Simulation summary

## (211) twin boundary in θ-CuAl2 with Ru at the Al site, solute coverage of 1.36 nm⁻²
RPBE results
remark: not checked against measurements; may include another fault beside the boundary
segregation energy from the same sort of site in bulk CuAl2 (negative if bound) at the most stable site: -1.05 eV